Sr4SnO5 (space group P21/c) / r2SCAN / volumetric mass density: 5.03 g/cc / formation energy with respect to competing phases: 45 meV per atom / cohesive energy: 5.13 eV per atom